First-principles data

Calculations on a neutral zirconium vacancy in trigonal Hf2Zr2CN3 (P-3m1) (32-atom cell) with LDA yield an average DOS within approximately ±0.4 eV of the Fermi level of 0.257 states/eV per atom.